Simulation summary

compound	symmetry	system	theory	remark	formation enthalpy [eV]
trigonal Ta5WAl2C4	No. 164	neutral V_{Ta} center (site 3 of 3), 48-atom host supercell, chemical potentials taken from the elemental phases	r2SCAN	-	4.6
trigonal LuRhSn	No. 157	neutral Rh_{Sn} center, 27-atom host supercell, chemical potentials taken from the elemental phases	HSE06	doubtful: it includes the strain energy of another functional's geometry	1.3
monoclinic ordered Sc0.125In0.75Ga0.125N	No. 12	neutral Ga_{In} center (site 2 of 3), 32-atom host supercell, chemical potentials taken from the elemental phases	MACE-MPA-0 (machine-learned potential)	-	-0.4
trigonal cobalt(II) fluorosulfate	No. 147	neutral S_{i} center, 33-atom host supercell, chemical potentials taken from the elemental phases	HSE06	doubtful: it includes the strain energy of another functional's geometry	2.6
tetragonal Fe2PtNi	No. 139	neutral V_{Pt} center, 32-atom host supercell, chemical potentials taken from the elemental phases	r2SCAN+rVV10	doubtful: it includes the strain energy of another functional's geometry	3.0
triclinic ordered Sn0.5Ge0.125Si0.375	No. 1	neutral V_{Ge} center, 32-atom host supercell, chemical potentials taken from the elemental phases	vdW-DF-cx	doubtful: it includes the strain energy of another functional's geometry	0.8
tetragonal TiPt6Ga	No. 123	neutral V_{Pt} center (next to 8 Pt and 4 Ti), 32-atom host supercell, chemical potentials taken from the elemental phases	PET-MAD-S 1.6 (machine-learned potential)	-	1.9
tetragonal BaPtIn5	No. 123	neutral Pt_{In} center (3-fold site), 28-atom host supercell, chemical potentials taken from the elemental phases	HSE06	doubtful: it includes the strain energy of another functional's geometry	0.4
HfZrPd4In2	P-6m2	neutral Zr interstitial, 32-atom cell, from the pure elements	MACE-MPA-0 (machine-learned potential)	-	0.4
tetragonal ordered Ta0.5Nb0.5Ru3	No. 139	neutral V_{Nb} center, 32-atom host supercell, chemical potentials taken from the elemental phases	SevenNet-0 (machine-learned potential)	-	3.4
triclinic Ta2Sn3SSe9	No. 1	neutral V_{Se} center (site 5 of 9), 30-atom host supercell, chemical potentials taken from the elemental phases	PET-MAD-S 1.6+D3(BJ) (machine-learned potential)	-	1.4
tetragonal MgMn2Pd5	No. 139	neutral V_{Pd} center (next to 2 Mg, 4 Mn and 6 Pd), 32-atom host supercell, chemical potentials taken from the elemental phases	PET-OMat-S (machine-learned potential)	-	1.7
triclinic ordered In0.25Ga0.375Al0.375Sb	No. 1	neutral V_{In} center (site 1 of 2), 32-atom host supercell, chemical potentials taken from the elemental phases	r2SCAN	doubtful	2.5
triclinic In2Al4N3P3	No. 1	neutral In_{Al} center (site 1 of 4), 24-atom host supercell, chemical potentials taken from the elemental phases	LDA	doubtful: it includes the strain energy of another functional's geometry	2.1
monoclinic BiTeO4	No. 9	neutral V_{Te} center (3-fold site), 24-atom host supercell, chemical potentials taken from the elemental phases	MACE-MPA-0 (machine-learned potential)	-	5.7
K2GeF6	P-3m1	neutral K vacancy, 27-atom cell, from the pure elements	PBEsol	-	7.1
tetragonal Ti2FeRh2CuAl2	No. 115	neutral Ti_{Fe} center, 32-atom host supercell, chemical potentials taken from the elemental phases	MACE-MPA-0 (machine-learned potential)	-	0.8
La4Pt3Au	Pm-3m	neutral Au vacancy, 32-atom cell, from the pure elements	PET-MAD-S 1.6 (machine-learned potential)	-	1.3
rhombohedral Cr2TiHf2N5	No. 166	neutral Hf_{Ti} center, 40-atom host supercell, chemical potentials taken from the elemental phases	PBEsol	-	0.2
tetragonal Ti2MoBi	No. 123	neutral Ti_{Mo} center, 32-atom host supercell, chemical potentials taken from the elemental phases	optB86b-vdW	doubtful: it includes the strain energy of another functional's geometry	-0.3
hexagonal ordered W0.25Mo0.75SSe	No. 187	neutral V_{Se} center (next to 3 Mo), 36-atom host supercell, chemical potentials taken from the elemental phases	rev-vdW-DF2	-	2.7
CaSc2MoO6	R3	neutral Sc-on-Mo antisite, 40-atom cell, from the pure elements	mBEEF	doubtful: it includes the strain energy of another functional's geometry	-6.0
Zr3Co2Zn	P4/mmm	neutral Zn vacancy, 24-atom cell, from the pure elements	SevenNet-l3i5 (machine-learned potential)	-	1.3
PtPd14Cu	Amm2	neutral O interstitial, 48-atom cell, from the pure elements	r2SCAN+rVV10	-	0.8
La2MnPt3As4	P-4m2	neutral As vacancy (site 2 of 3), 30-atom cell, from the pure elements	r2SCAN	not the ground state; doubtful: it includes the strain energy of another functional's geometry	0.3
tetragonal Y4CSn2	No. 139	neutral V_{Sn} center, 35-atom host supercell, chemical potentials taken from the elemental phases	r2SCAN+D3(BJ)	-	4.0
monoclinic Y3Mn2Ge7	No. 10	neutral V_{Mn} center, 24-atom host supercell, chemical potentials taken from the elemental phases	PET-OMat-S (machine-learned potential)	-	0.6
hexagonal Zr3Nb2Ge3	No. 193	neutral V_{Nb} center, 32-atom host supercell, chemical potentials taken from the elemental phases	r2SCAN+D3(BJ)	-	2.3
rhombohedral Mg2Au4CuSn	No. 166	neutral V_{Au} center (14-fold site), 32-atom host supercell, chemical potentials taken from the elemental phases	AM05	doubtful: it includes the strain energy of another functional's geometry	0.8
TaPdNiTe3	-	neutral V_{Ta} center in a sheet, 36-atom host supercell, chemical potentials taken from the elemental phases	AM05	doubtful: it includes the strain energy of another functional's geometry	3.2
Hf3PTe3	P21/m	neutral Te vacancy (3-fold site), 28-atom cell, from the pure elements	HSE06	doubtful: it includes the strain energy of another functional's geometry	3.1
tetragonal NiCu5Al2	No. 123	neutral Ni_{Cu} center (next to 4 Al and 8 Cu), 32-atom host supercell, chemical potentials taken from the elemental phases	r2SCAN	-	-0.3